CsF4TlZn (P21/m, #11) by r2SCAN shifted to the HSE06 gap -> index of refraction at 589 nm for light polarized 4° from the c-axis 1.66, refractive index at 589 nm nearly normal to the bc plane 1.69, refractive index n_b at 589 nm 1.71
ordered Sr0.125Ca0.875 (Fm-3m, #225) by DFT-r2SCAN -> B_0 17 GPa